Calculated properties

1. CaCdAsI (Pmm2), using the CaMgAsI cell parameters: TASK electron effective mass 0.27 m_e
2. BiSbSeTe2, 2D sheet: PBE (remark: doubtful) ionization potential 5.22 eV
3. Ba2ZrTiSe6 (Pmm2), under 1.5 GPa: PBE volume 27.2 Å³/atom
4. Ru2Co (C2/c): optB88-vdW calculated band gap 0.00 eV